Relaxed structures from a DFT study of the etch step (*N)2(*NH)SiF + HF(g) + H2O(g) → (*N)2SiF2···*NH2 + H2O(g) (HF adding across the Si-N back bond (to *NH), with H2O as the proton's relay; biaxially strained by -2%) on β-Si3N4(0001) with 6.0 NH2 and 6.0 NH per nm²

They can include metastable forms, forms that only their symmetry keeps from distorting, and reference structures, such as a clean host or a free molecule. Many lattices were held, and may come from another functional. Learned potentials proposed many of the starting structures, and made any amorphous part.

A slab (2 F, 46 H, 68 N, 1 O and 45 Si atoms), relaxed in r2SCAN+rVV10 with the first 60 atoms held:
162
Lattice="12.895 0 0 -6.4475 11.1674 0 0 0 25" pbc="T T F"
H 10.689 0.957 6
H 6.722 1.333 6
H 1.932 1.432 6
H 4.241 4.679 6
H 0.274 5.056 6
H 8.379 5.155 6
H -2.206 8.402 6
H 6.722 8.778 6
H 1.932 8.877 6
H 4.455 1.829 6.36
H -0.644 2.672 6.36
H 9.083 2.945 6.359
H -1.992 5.551 6.36
H 5.803 6.394 6.36
H 2.636 6.667 6.359
H 4.455 9.273 6.36
H -0.644 10.117 6.36
H -3.812 10.39 6.359
N 8.597 0 7.197
Si 10.277 0.208 7.197
Si 7.576 1.351 7.197
Si 1.489 2.163 7.197
N -0.199 2.344 7.197
N 4.517 2.378 7.197
N 8.577 2.723 7.197
N 2.149 3.722 7.197
Si 3.829 3.931 7.197
Si 1.129 5.074 7.197
Si 7.937 5.886 7.197
N -1.931 6.1 7.197
N 6.248 6.067 7.197
N 2.13 6.446 7.197
N -4.298 7.445 7.197
Si -2.618 7.653 7.197
Si 7.576 8.796 7.197
Si 1.489 9.608 7.197
N -0.199 9.789 7.197
N 4.517 9.822 7.197
N -4.318 10.168 7.197
N 4.298 0 8.649
N 10.765 1 8.649
N 1.931 1.345 8.649
N 6.647 1.378 8.649
Si 4.958 1.559 8.649
Si -1.129 2.372 8.649
Si 9.066 3.514 8.649
N -2.149 3.723 8.649
N 4.318 4.722 8.649
N 0.199 5.101 8.649
N 8.378 5.067 8.649
Si -1.489 5.282 8.649
Si 5.319 6.094 8.649
Si 2.618 7.237 8.649
N 4.298 7.445 8.649
N -2.13 8.444 8.649
N 1.931 8.79 8.649
N 6.647 8.823 8.649
Si 4.958 9.004 8.649
Si -1.129 9.816 8.649
Si -3.829 10.959 8.649
N 8.595 0 10.139
Si 10.286 0.209 10.105
Si 7.566 1.364 10.119
Si 1.485 2.159 10.104
N -0.223 2.334 10.114
N 4.535 2.363 10.105
N 8.589 2.742 10.111
N 2.147 3.728 10.12
Si 3.84 3.93 10.115
Si 1.118 5.088 10.124
Si 7.929 5.872 10.116
N -1.916 6.081 10.108
N 6.226 6.056 10.104
N 2.131 6.471 10.1
N 8.596 7.441 10.134
Si -2.605 7.65 10.118
Si 7.572 8.805 10.115
Si 1.477 9.595 10.117
N -0.225 9.785 10.108
N 4.535 9.812 10.105
N -4.313 10.187 10.104
N 10.756 0.983 11.582
N 1.934 1.372 11.558
N 6.667 1.384 11.589
Si 4.964 1.571 11.58
Si -1.112 2.363 11.597
Si 9.062 3.521 11.579
N 4.311 4.692 11.583
N 0.227 5.112 11.595
N 8.359 5.078 11.589
Si -1.466 5.297 11.584
Si 5.312 6.071 11.572
Si 2.601 7.241 11.57
N 4.296 7.443 11.649
N -2.142 8.422 11.585
N 1.909 8.807 11.586
N 6.668 8.825 11.58
Si 4.976 9.001 11.565
Si -1.138 9.8 11.58
Si -3.85 10.965 11.576
N 4.293 0.002 11.672
N -2.139 3.724 11.684
Si 10.242 0.19 12.997
Si 1.515 2.158 13.025
N -0.168 2.279 13.011
N 4.498 2.411 12.988
N 8.573 2.681 12.978
N -1.966 6.138 12.973
N 6.264 6.067 12.978
N 2.123 6.432 12.973
N -0.183 9.785 12.987
N 4.495 9.828 12.982
N -4.371 10.158 12.973
Si 7.532 1.346 13.082
Si 3.816 3.97 13.079
Si 1.094 5.089 13.117
Si 7.946 5.88 13.06
Si -2.621 7.698 13.084
Si 7.535 8.796 13.077
Si 1.491 9.563 13.081
N 2.131 3.723 13.204
N 8.587 7.452 13.245
N 2.132 11.158 13.252
H 4.08 9.174 13.649
H 4.203 1.766 13.714
H -2.182 5.502 13.732
H 2.865 6.425 13.671
H 5.897 6.723 13.667
H -0.567 10.411 13.693
H 9.102 2.948 13.801
H -3.759 10.322 13.765
H -0.511 2.765 13.853
F 2.057 1.328 14.285
N 6.578 1.294 14.518
N 4.205 4.854 14.502
N 8.389 5.054 14.539
N -2.188 8.559 14.512
N 6.554 8.692 14.5
N 2.061 8.775 14.51
N 10.775 0.889 14.603
N 0.279 5.178 14.598
H 11.75 1.214 14.722
H 5.958 2.067 14.712
H 1.754 7.829 14.695
H -1.213 8.688 14.736
H 5.952 9.475 14.704
H 7.781 4.267 14.752
H 5.159 5.046 14.76
H -0.386 5.92 14.755
H 10.231 1.724 14.97
H 0.057 4.333 15.137
H 10.614 0.152 15.291
H 7.106 1.041 15.344
H 3.616 4.644 15.298
H 8.33 5.712 15.311
H -2.725 8.313 15.332
H 7.094 8.444 15.32
H 1.968 9.348 15.34
H 9.657 3.909 15.466
F -0.533 2.769 15.644
O 9.939 3.072 15.876
H 10.965 3.087 15.908

A slab (2 F, 46 H, 68 N, 1 O and 45 Si atoms), relaxed in r2SCAN+rVV10 with the first 60 atoms held:
162
Lattice="12.895 0 0 -6.4475 11.1674 0 0 0 25" pbc="T T F"
H 10.689 0.957 6
H 6.722 1.333 6
H 1.932 1.432 6
H 4.241 4.679 6
H 0.274 5.056 6
H 8.379 5.155 6
H -2.206 8.402 6
H 6.722 8.778 6
H 1.932 8.877 6
H 4.455 1.829 6.36
H -0.644 2.672 6.36
H 9.083 2.945 6.359
H -1.992 5.551 6.36
H 5.803 6.394 6.36
H 2.636 6.667 6.359
H 4.455 9.273 6.36
H -0.644 10.117 6.36
H -3.812 10.39 6.359
N 8.597 0 7.197
Si 10.277 0.208 7.197
Si 7.576 1.351 7.197
Si 1.489 2.163 7.197
N -0.199 2.344 7.197
N 4.517 2.378 7.197
N 8.577 2.723 7.197
N 2.149 3.722 7.197
Si 3.829 3.931 7.197
Si 1.129 5.074 7.197
Si 7.937 5.886 7.197
N -1.931 6.1 7.197
N 6.248 6.067 7.197
N 2.13 6.446 7.197
N -4.298 7.445 7.197
Si -2.618 7.653 7.197
Si 7.576 8.796 7.197
Si 1.489 9.608 7.197
N -0.199 9.789 7.197
N 4.517 9.822 7.197
N -4.318 10.168 7.197
N 4.298 0 8.649
N 10.765 1 8.649
N 1.931 1.345 8.649
N 6.647 1.378 8.649
Si 4.958 1.559 8.649
Si -1.129 2.372 8.649
Si 9.066 3.514 8.649
N -2.149 3.723 8.649
N 4.318 4.722 8.649
N 0.199 5.101 8.649
N 8.378 5.067 8.649
Si -1.489 5.282 8.649
Si 5.319 6.094 8.649
Si 2.618 7.237 8.649
N 4.298 7.445 8.649
N -2.13 8.444 8.649
N 1.931 8.79 8.649
N 6.647 8.823 8.649
Si 4.958 9.004 8.649
Si -1.129 9.816 8.649
Si -3.829 10.959 8.649
Si 10.295 0.198 10.111
Si 7.576 1.347 10.109
N -0.216 2.346 10.094
N 4.541 2.368 10.104
N 8.592 2.732 10.103
N 2.15 3.709 10.13
Si 3.838 3.931 10.112
Si 1.128 5.069 10.108
Si 7.93 5.88 10.112
N -1.904 6.093 10.104
N 6.229 6.057 10.1
N 2.126 6.462 10.1
N -4.296 7.448 10.13
Si -2.604 7.66 10.119
Si 7.574 8.816 10.117
Si 1.473 9.591 10.117
N -0.229 9.792 10.11
N 4.538 9.804 10.104
N -4.317 10.207 10.122
N 2.159 11.156 10.13
Si 1.493 2.132 10.162
Si -1.155 2.367 11.509
N 10.783 0.961 11.593
N 6.685 1.355 11.573
Si 4.99 1.587 11.576
Si 9.047 3.52 11.565
N 4.284 4.725 11.566
N 0.228 5.068 11.586
N 8.359 5.077 11.577
Si -1.468 5.304 11.571
Si 5.319 6.075 11.567
Si 2.601 7.234 11.568
N -2.141 8.432 11.585
N 1.894 8.788 11.581
N 6.662 8.8 11.576
Si 4.973 8.995 11.566
Si -1.148 9.823 11.582
Si -3.873 10.993 11.617
N 4.283 0.028 11.687
N 1.857 1.374 11.669
N -2.152 3.734 11.653
N 4.293 7.437 11.651
N -0.215 2.376 12.992
N 4.674 2.504 12.972
N 8.585 2.67 12.965
N 6.27 6.039 12.978
N -1.939 6.137 12.974
N 2.124 6.415 12.982
N -0.189 9.785 12.99
N 4.489 9.805 12.979
N -4.395 10.124 12.988
Si 10.261 0.184 13.062
Si 7.546 1.331 13.07
Si 3.858 3.981 13.065
Si 1.139 5.045 13.056
Si 7.952 5.851 13.066
Si -2.618 7.697 13.077
Si 7.526 8.756 13.073
Si 1.489 9.567 13.068
N 8.595 7.424 13.241
N 2.135 11.148 13.209
Si 1.582 2.086 13.336
N 2.171 3.695 13.251
H -0.428 3.237 13.521
H -0.735 1.687 13.613
H 4.055 9.152 13.633
H 4.393 1.859 13.701
H -2.305 5.489 13.669
H 2.888 6.392 13.659
H 5.914 6.707 13.664
H -0.561 10.424 13.689
H 9.136 2.944 13.768
H -3.78 10.28 13.778
F 2.762 1.167 14.034
N 10.951 0.888 14.474
N 6.624 1.269 14.527
N 4.22 4.888 14.497
N 0.121 4.986 14.466
N 8.497 5.02 14.496
N -2.191 8.542 14.514
N 6.535 8.614 14.486
N 2.068 8.776 14.49
H -0.418 5.824 14.647
H 5.186 5.067 14.729
H 1.751 7.843 14.706
H -1.224 8.726 14.732
H 5.864 9.339 14.682
H 6.044 2.048 14.797
H 7.985 4.196 14.781
H 11.561 0.301 15.026
H 10.613 1.655 15.045
F 0.938 2.045 14.956
H 7.13 0.888 15.317
H 3.698 4.567 15.304
H 0.65 4.7 15.285
H 8.592 5.648 15.285
H -2.732 8.311 15.335
H 7.055 8.363 15.317
H 2.102 9.366 15.311
H -1.362 3.891 15.678
H -0.565 2.668 16.013
O -1.395 3.114 16.253

A slab (2 F, 46 H, 68 N, 1 O and 45 Si atoms), relaxed in r2SCAN+rVV10 with the first 60 atoms held:
162
Lattice="12.895 0 0 -6.4475 11.1674 0 0 0 25" pbc="T T F"
H 10.689 0.957 6
H 6.722 1.333 6
H 1.932 1.432 6
H 4.241 4.679 6
H 0.274 5.056 6
H 8.379 5.155 6
H -2.206 8.402 6
H 6.722 8.778 6
H 1.932 8.877 6
H 4.455 1.829 6.36
H -0.644 2.672 6.36
H 9.083 2.945 6.359
H -1.992 5.551 6.36
H 5.803 6.394 6.36
H 2.636 6.667 6.359
H 4.455 9.273 6.36
H -0.644 10.117 6.36
H -3.812 10.39 6.359
N 8.597 0 7.197
Si 10.277 0.208 7.197
Si 7.576 1.351 7.197
Si 1.489 2.163 7.197
N -0.199 2.344 7.197
N 4.517 2.378 7.197
N 8.577 2.723 7.197
N 2.149 3.722 7.197
Si 3.829 3.931 7.197
Si 1.129 5.074 7.197
Si 7.937 5.886 7.197
N -1.931 6.1 7.197
N 6.248 6.067 7.197
N 2.13 6.446 7.197
N -4.298 7.445 7.197
Si -2.618 7.653 7.197
Si 7.576 8.796 7.197
Si 1.489 9.608 7.197
N -0.199 9.789 7.197
N 4.517 9.822 7.197
N -4.318 10.168 7.197
N 4.298 0 8.649
N 10.765 1 8.649
N 1.931 1.345 8.649
N 6.647 1.378 8.649
Si 4.958 1.559 8.649
Si -1.129 2.372 8.649
Si 9.066 3.514 8.649
N -2.149 3.723 8.649
N 4.318 4.722 8.649
N 0.199 5.101 8.649
N 8.378 5.067 8.649
Si -1.489 5.282 8.649
Si 5.319 6.094 8.649
Si 2.618 7.237 8.649
N 4.298 7.445 8.649
N -2.13 8.444 8.649
N 1.931 8.79 8.649
N 6.647 8.823 8.649
Si 4.958 9.004 8.649
Si -1.129 9.816 8.649
Si -3.829 10.959 8.649
N 8.597 0.002 10.139
Si 10.291 0.208 10.117
Si 7.571 1.366 10.116
Si 1.485 2.158 10.103
N -0.219 2.337 10.108
N 4.533 2.365 10.105
N 8.589 2.744 10.106
N 2.148 3.728 10.132
Si 3.842 3.934 10.117
Si 1.121 5.091 10.117
Si 7.928 5.871 10.117
N -1.914 6.085 10.105
N 6.225 6.057 10.105
N 2.132 6.471 10.106
N 8.597 7.44 10.13
Si -2.606 7.653 10.113
Si 7.566 8.8 10.118
Si 1.481 9.599 10.116
N -0.222 9.788 10.105
N 4.532 9.808 10.104
N -4.312 10.185 10.112
N 10.768 0.975 11.587
N 1.935 1.371 11.567
N 6.67 1.4 11.587
Si 4.971 1.575 11.576
Si -1.122 2.351 11.583
Si 9.058 3.518 11.579
N 4.312 4.701 11.586
N 0.22 5.116 11.587
N 8.355 5.074 11.588
Si -1.477 5.296 11.578
Si 5.316 6.085 11.576
Si 2.597 7.248 11.579
N -2.138 8.428 11.579
N 1.903 8.807 11.586
N 6.663 8.808 11.578
Si 4.971 9.013 11.575
Si -1.127 9.805 11.578
Si -3.842 10.961 11.58
N 4.3 0.007 11.669
N -2.14 3.722 11.679
N 4.29 7.448 11.663
Si 1.521 2.188 13.007
N -0.157 2.331 12.998
N 4.492 2.415 12.98
N 8.581 2.696 12.991
N -1.95 6.139 12.98
N 6.263 6.071 12.987
N 2.105 6.436 12.991
N -0.167 9.813 12.985
N 4.509 9.85 12.981
N -4.371 10.154 12.982
Si 10.291 0.237 13.078
Si 7.553 1.347 13.071
Si 3.84 3.981 13.083
Si 1.087 5.085 13.082
Si 7.946 5.867 13.069
Si -2.64 7.69 13.062
Si 7.518 8.79 13.089
Si 1.518 9.59 13.077
N 8.6 0.005 13.246
N 2.147 3.742 13.234
N 8.578 7.45 13.211
H 4.267 1.775 13.732
H 9.352 2.648 13.659
H -0.513 3.01 13.672
H -2.301 5.486 13.676
H 2.857 6.426 13.68
H 5.911 6.751 13.662
H 4.155 9.202 13.684
H -0.514 10.502 13.652
H -4.15 10.644 13.837
F 2.014 1.355 14.305
N 10.706 1.136 14.495
N 6.563 1.279 14.495
N 4.242 4.854 14.51
N 0.114 4.97 14.501
N 8.436 5.057 14.532
H -1.131 8.688 14.524
N 6.58 8.696 14.518
N 2.068 8.786 14.501
H 8.147 4.086 14.569
N -2.104 8.395 14.562
H 11.681 1.282 14.712
H 6.023 2.101 14.73
H 5.203 5.074 14.721
H 1.729 7.861 14.716
H -0.504 5.722 14.766
H 5.961 9.447 14.775
H -2.653 9.186 14.881
H 10.183 0.865 15.318
H 7.075 0.954 15.306
H 0.605 4.606 15.308
H 3.725 4.577 15.333
H 8.015 5.562 15.314
H 7.051 8.288 15.322
H 2.1 9.373 15.324
H -2.367 7.16 15.74
H -2.933 5.71 15.773
O -2.64 6.424 16.372
H 8.907 6.889 16.715
F 7.941 7.126 16.784

A slab (2 F, 46 H, 68 N, 1 O and 45 Si atoms), relaxed in r2SCAN+rVV10 with the first 60 atoms held:
162
Lattice="12.895 0 0 -6.4475 11.1674 0 0 0 25" pbc="T T F"
H 10.689 0.957 6
H 6.722 1.333 6
H 1.932 1.432 6
H 4.241 4.679 6
H 0.274 5.056 6
H 8.379 5.155 6
H -2.206 8.402 6
H 6.722 8.778 6
H 1.932 8.877 6
H 4.455 1.829 6.36
H -0.644 2.672 6.36
H 9.083 2.945 6.359
H -1.992 5.551 6.36
H 5.803 6.394 6.36
H 2.636 6.667 6.359
H 4.455 9.273 6.36
H -0.644 10.117 6.36
H -3.812 10.39 6.359
N 8.597 0 7.197
Si 10.277 0.208 7.197
Si 7.576 1.351 7.197
Si 1.489 2.163 7.197
N -0.199 2.344 7.197
N 4.517 2.378 7.197
N 8.577 2.723 7.197
N 2.149 3.722 7.197
Si 3.829 3.931 7.197
Si 1.129 5.074 7.197
Si 7.937 5.886 7.197
N -1.931 6.1 7.197
N 6.248 6.067 7.197
N 2.13 6.446 7.197
N -4.298 7.445 7.197
Si -2.618 7.653 7.197
Si 7.576 8.796 7.197
Si 1.489 9.608 7.197
N -0.199 9.789 7.197
N 4.517 9.822 7.197
N -4.318 10.168 7.197
N 4.298 0 8.649
N 10.765 1 8.649
N 1.931 1.345 8.649
N 6.647 1.378 8.649
Si 4.958 1.559 8.649
Si -1.129 2.372 8.649
Si 9.066 3.514 8.649
N -2.149 3.723 8.649
N 4.318 4.722 8.649
N 0.199 5.101 8.649
N 8.378 5.067 8.649
Si -1.489 5.282 8.649
Si 5.319 6.094 8.649
Si 2.618 7.237 8.649
N 4.298 7.445 8.649
N -2.13 8.444 8.649
N 1.931 8.79 8.649
N 6.647 8.823 8.649
Si 4.958 9.004 8.649
Si -1.129 9.816 8.649
Si -3.829 10.959 8.649
N 8.597 0.001 10.138
Si 10.291 0.206 10.117
Si 7.57 1.364 10.117
Si 1.485 2.16 10.099
N -0.219 2.341 10.106
N 4.529 2.361 10.106
N 8.586 2.744 10.106
N 2.147 3.73 10.136
Si 3.844 3.933 10.12
Si 1.12 5.093 10.118
Si 7.93 5.874 10.116
N -1.915 6.083 10.106
N 6.227 6.059 10.105
N 2.134 6.471 10.108
N -4.297 7.444 10.135
Si -2.604 7.653 10.118
Si 7.569 8.805 10.117
Si 1.482 9.597 10.117
N -0.221 9.785 10.106
N 4.534 9.807 10.104
N -4.312 10.188 10.105
N 10.767 0.972 11.587
N 1.928 1.365 11.558
N 6.667 1.39 11.585
Si 4.968 1.566 11.575
Si -1.127 2.35 11.576
Si 9.05 3.52 11.579
N 4.32 4.694 11.59
N 0.216 5.122 11.594
N 8.36 5.082 11.584
Si -1.486 5.295 11.581
Si 5.323 6.077 11.579
Si 2.61 7.249 11.578
N -2.127 8.417 11.587
N 1.91 8.805 11.586
N 6.67 8.83 11.583
Si 4.975 9.016 11.577
Si -1.124 9.799 11.58
Si -3.844 10.957 11.578
N -2.145 3.719 11.678
N 4.303 7.447 11.662
N -2.15 11.165 11.67
Si 1.527 2.183 12.995
N -0.153 2.34 12.987
N 4.488 2.403 12.98
N 8.562 2.698 12.985
N -1.967 6.118 12.992
N 6.277 6.065 12.987
N 2.137 6.428 12.989
N -0.165 9.791 12.985
N 4.504 9.85 12.983
N -4.36 10.162 12.983
Si 10.286 0.239 13.079
Si 7.544 1.343 13.074
Si 3.851 3.973 13.094
Si 1.109 5.086 13.07
Si 7.959 5.87 13.072
Si -2.616 7.694 13.08
Si 7.538 8.797 13.081
Si 1.517 9.587 13.079
N 8.596 0.003 13.248
N 2.154 3.737 13.228
N -4.303 7.453 13.244
H -2.426 5.478 13.645
H 4.295 1.766 13.743
H 9.32 2.678 13.668
H -0.544 2.983 13.67
H 2.905 6.393 13.661
H 5.914 6.73 13.67
H 4.13 9.202 13.676
H -3.698 10.263 13.747
H -0.55 10.425 13.683
F 1.986 1.356 14.314
N 10.704 1.137 14.496
N 6.565 1.285 14.502
N 4.247 4.838 14.516
N 0.166 5.065 14.544
N 8.533 5.059 14.489
H -0.601 5.731 14.525
N -2.177 8.568 14.502
N 6.555 8.699 14.499
N 2.081 8.785 14.499
H 11.675 1.267 14.738
H 8.196 4.127 14.681
H 5.204 5.062 14.738
H 1.771 7.848 14.703
H -1.197 8.706 14.703
H 5.952 9.481 14.709
H 6.033 2.107 14.753
H 7.065 0.93 15.308
H 10.164 0.883 15.313
H 3.677 4.661 15.336
H 0.792 5.314 15.311
H 8.515 5.636 15.32
H -2.683 8.275 15.328
H 7.078 8.42 15.32
H 2.104 9.363 15.328
H 0.189 3.467 15.599
H 1.057 2.188 15.752
O 0.568 2.847 16.27
H 1.634 3.828 16.712
F 2.261 4.573 16.831

A slab (2 F, 46 H, 68 N, 1 O and 45 Si atoms), relaxed in r2SCAN+rVV10 with the first 60 atoms held:
162
Lattice="12.895 0 0 -6.4475 11.1674 0 0 0 25" pbc="T T F"
H 10.689 0.957 6
H 6.722 1.333 6
H 1.932 1.432 6
H 4.241 4.679 6
H 0.274 5.056 6
H 8.379 5.155 6
H -2.206 8.402 6
H 6.722 8.778 6
H 1.932 8.877 6
H 4.455 1.829 6.36
H -0.644 2.672 6.36
H 9.083 2.945 6.359
H -1.992 5.551 6.36
H 5.803 6.394 6.36
H 2.636 6.667 6.359
H 4.455 9.273 6.36
H -0.644 10.117 6.36
H -3.812 10.39 6.359
N 8.597 0 7.197
Si 10.277 0.208 7.197
Si 7.576 1.351 7.197
Si 1.489 2.163 7.197
N -0.199 2.344 7.197
N 4.517 2.378 7.197
N 8.577 2.723 7.197
N 2.149 3.722 7.197
Si 3.829 3.931 7.197
Si 1.129 5.074 7.197
Si 7.937 5.886 7.197
N -1.931 6.1 7.197
N 6.248 6.067 7.197
N 2.13 6.446 7.197
N -4.298 7.445 7.197
Si -2.618 7.653 7.197
Si 7.576 8.796 7.197
Si 1.489 9.608 7.197
N -0.199 9.789 7.197
N 4.517 9.822 7.197
N -4.318 10.168 7.197
N 4.298 0 8.649
N 10.765 1 8.649
N 1.931 1.345 8.649
N 6.647 1.378 8.649
Si 4.958 1.559 8.649
Si -1.129 2.372 8.649
Si 9.066 3.514 8.649
N -2.149 3.723 8.649
N 4.318 4.722 8.649
N 0.199 5.101 8.649
N 8.378 5.067 8.649
Si -1.489 5.282 8.649
Si 5.319 6.094 8.649
Si 2.618 7.237 8.649
N 4.298 7.445 8.649
N -2.13 8.444 8.649
N 1.931 8.79 8.649
N 6.647 8.823 8.649
Si 4.958 9.004 8.649
Si -1.129 9.816 8.649
Si -3.829 10.959 8.649
N 8.597 0.001 10.139
Si 10.291 0.207 10.117
Si 7.57 1.364 10.117
Si 1.484 2.157 10.104
N -0.22 2.341 10.109
N 4.531 2.363 10.106
N 8.588 2.743 10.106
N 2.149 3.727 10.136
Si 3.845 3.932 10.117
Si 1.122 5.089 10.114
Si 7.93 5.874 10.114
N -1.916 6.083 10.106
N 6.226 6.057 10.105
N 2.134 6.47 10.106
N -4.297 7.443 10.134
Si -2.604 7.654 10.119
Si 7.569 8.805 10.118
Si 1.481 9.598 10.116
N -0.222 9.787 10.105
N 4.535 9.807 10.105
N -4.314 10.189 10.106
N 10.767 0.972 11.588
N 1.926 1.366 11.566
N 6.665 1.393 11.585
Si 4.966 1.565 11.574
Si -1.124 2.349 11.583
Si 9.054 3.516 11.579
N 4.318 4.696 11.589
N 0.218 5.111 11.585
N 8.361 5.076 11.581
Si -1.483 5.293 11.578
Si 5.321 6.082 11.577
Si 2.606 7.251 11.574
N -2.13 8.421 11.586
N 1.907 8.806 11.585
N 6.671 8.824 11.584
Si 4.976 9.017 11.578
Si -1.127 9.801 11.579
Si -3.847 10.957 11.581
N 4.296 -0.001 11.67
N -2.143 3.719 11.687
N 4.299 7.448 11.663
Si 1.524 2.165 13.021
N -0.154 2.331 12.996
N 4.484 2.4 12.982
N 8.56 2.698 12.984
N -1.946 6.135 12.979
N 6.272 6.073 12.986
N 2.126 6.425 12.982
N -0.167 9.799 12.982
N 4.505 9.848 12.985
N -4.357 10.155 12.983
Si 10.287 0.237 13.08
Si 7.543 1.342 13.072
Si 3.84 3.968 13.08
Si 1.106 5.078 13.059
Si 7.956 5.872 13.058
Si -2.611 7.703 13.089
Si 7.543 8.791 13.083
Si 1.514 9.589 13.076
N 8.597 0.004 13.247
N 2.146 3.731 13.241
N -4.298 7.442 13.236
H 4.229 1.753 13.719
H 9.311 2.676 13.672
H -0.544 2.948 13.702
H -2.289 5.499 13.691
H 2.883 6.405 13.665
H 5.932 6.766 13.655
H 4.134 9.201 13.679
H -0.547 10.438 13.679
H -3.71 10.264 13.759
F 2.012 1.35 14.315
N 10.706 1.136 14.492
N 6.567 1.285 14.5
N 4.25 4.846 14.506
N 8.433 5.022 14.513
N 0.149 5.083 14.529
N -2.179 8.556 14.518
N 6.565 8.681 14.503
N 2.076 8.783 14.496
H 11.676 1.257 14.738
H 5.984 2.078 14.723
H 7.914 4.162 14.66
H 5.216 5.08 14.68
H -0.331 5.97 14.662
H 1.744 7.852 14.699
H -1.198 8.743 14.671
H 5.966 9.467 14.715
H 10.149 0.921 15.308
H 7.069 0.965 15.319
H 9.972 4.36 15.308
H 3.786 4.514 15.342
H 0.773 4.924 15.317
H 8.325 5.641 15.315
H -2.589 8.137 15.35
H 7.112 8.425 15.318
H 2.083 9.364 15.324
H -1.363 4.39 15.429
O -2.185 4.328 15.966
H -2.534 5.674 16.543
F -2.904 6.549 16.803

A slab (2 F, 44 H, 68 N and 45 Si atoms), relaxed in r2SCAN+rVV10 with the first 60 atoms held:
159
Lattice="12.895 0 0 -6.4475 11.1674 0 0 0 25" pbc="T T F"
H 10.689 0.957 6
H 6.722 1.333 6
H 1.932 1.432 6
H 4.241 4.679 6
H 0.274 5.056 6
H 8.379 5.155 6
H -2.206 8.402 6
H 6.722 8.778 6
H 1.932 8.877 6
H 4.455 1.829 6.36
H -0.644 2.672 6.36
H 9.083 2.945 6.359
H -1.992 5.551 6.36
H 5.803 6.394 6.36
H 2.636 6.667 6.359
H 4.455 9.273 6.36
H -0.644 10.117 6.36
H -3.812 10.39 6.359
N 8.597 0 7.197
Si 10.277 0.208 7.197
Si 7.576 1.351 7.197
Si 1.489 2.163 7.197
N -0.199 2.344 7.197
N 4.517 2.378 7.197
N 8.577 2.723 7.197
N 2.149 3.722 7.197
Si 3.829 3.931 7.197
Si 1.129 5.074 7.197
Si 7.937 5.886 7.197
N -1.931 6.1 7.197
N 6.248 6.067 7.197
N 2.13 6.446 7.197
N -4.298 7.445 7.197
Si -2.618 7.653 7.197
Si 7.576 8.796 7.197
Si 1.489 9.608 7.197
N -0.199 9.789 7.197
N 4.517 9.822 7.197
N -4.318 10.168 7.197
N 4.298 0 8.649
N 10.765 1 8.649
N 1.931 1.345 8.649
N 6.647 1.378 8.649
Si 4.958 1.559 8.649
Si -1.129 2.372 8.649
Si 9.066 3.514 8.649
N -2.149 3.723 8.649
N 4.318 4.722 8.649
N 0.199 5.101 8.649
N 8.378 5.067 8.649
Si -1.489 5.282 8.649
Si 5.319 6.094 8.649
Si 2.618 7.237 8.649
N 4.298 7.445 8.649
N -2.13 8.444 8.649
N 1.931 8.79 8.649
N 6.647 8.823 8.649
Si 4.958 9.004 8.649
Si -1.129 9.816 8.649
Si -3.829 10.959 8.649
Si 10.298 0.199 10.113
Si 7.578 1.342 10.106
N -0.217 2.347 10.091
N 4.544 2.372 10.104
N 8.587 2.732 10.101
N 2.149 3.708 10.131
Si 3.837 3.933 10.112
Si 1.127 5.069 10.111
Si 7.927 5.882 10.111
N -1.9 6.096 10.105
N 6.226 6.061 10.103
N 2.125 6.463 10.103
N -4.295 7.447 10.132
Si -2.603 7.661 10.119
Si 7.574 8.815 10.117
Si 1.476 9.588 10.118
N -0.226 9.788 10.11
N 4.542 9.805 10.107
N -4.312 10.201 10.119
N 2.163 11.153 10.13
Si 1.49 2.132 10.159
Si -1.16 2.378 11.504
N 10.781 0.968 11.594
N 6.69 1.339 11.569
Si 4.999 1.59 11.572
Si 9.04 3.525 11.559
N 10.733 3.741 11.642
N 4.273 4.734 11.566
N 0.23 5.061 11.589
N 8.353 5.082 11.578
Si -1.466 5.306 11.573
Si 5.312 6.082 11.569
Si 2.595 7.229 11.578
N -2.141 8.434 11.587
N 1.897 8.789 11.586
N 6.665 8.8 11.578
Si 4.975 9.003 11.573
Si -1.143 9.823 11.582
Si -3.863 10.985 11.61
N 4.291 0.03 11.682
N 1.856 1.36 11.657
N 4.288 7.446 11.668
N -0.209 2.402 12.969
N 4.719 2.527 12.963
N 8.568 2.681 12.959
N 6.264 6.048 12.98
N -1.94 6.137 12.977
N 2.112 6.401 12.989
N -0.184 9.782 12.992
N 4.514 9.832 12.989
N -4.389 10.129 12.988
Si 10.264 0.2 13.068
Si 7.545 1.333 13.067
Si 3.861 3.978 13.066
Si 1.139 5.02 13.068
Si 7.945 5.858 13.063
Si -2.617 7.698 13.079
Si 7.529 8.763 13.075
Si 1.495 9.57 13.071
N 8.594 7.427 13.248
N 2.139 11.153 13.217
Si 1.598 2.042 13.322
N 2.176 3.667 13.265
H -0.396 3.282 13.487
H -0.739 1.764 13.603
H 4.448 1.883 13.698
H -2.296 5.486 13.672
H 2.873 6.389 13.669
H 5.906 6.715 13.665
H 4.1 9.178 13.655
H -0.568 10.41 13.694
H 9.079 3.006 13.768
H -3.782 10.3 13.78
F 2.855 1.178 13.987
N 0.108 4.892 14.45
N 10.874 0.949 14.501
N 6.637 1.273 14.534
N 4.22 4.886 14.499
N 8.467 5.017 14.503
N -2.19 8.546 14.515
N 6.544 8.634 14.496
N 2.076 8.775 14.489
H 5.183 5.073 14.731
H -0.511 5.651 14.691
H 1.751 7.846 14.709
H -1.222 8.703 14.746
H 5.91 9.389 14.705
H 6.06 2.046 14.826
H 7.894 4.232 14.788
F 0.929 1.814 14.871
H 11.632 0.544 15.031
H 10.352 1.611 15.053
H 7.117 0.84 15.311
H 0.525 4.445 15.255
H 3.691 4.575 15.304
H 8.564 5.658 15.282
H -2.754 8.343 15.328
H 7.079 8.377 15.316
H 2.134 9.365 15.309
